{"compound": "NbMoS2Se2", "space_group": "Pm", "method": "optB86b-vdW", "remark": "doubtful", "density of states N(E) averaged over approximately EF ± 0.4 eV [states/eV per atom]": 0.501}